DFT results

compound & space group & system & functional & result \\
\hline
tin triphosphide & R$\bar{3}$m, No. 166 & under 4 GPa & r2SCAN & density of states within about 0.2 eV of the Fermi energy 0.215 states/eV per atom \\
YAgOSe & R3m & at 16 GPa & PBEsol & computed band gap 0.7 eV \\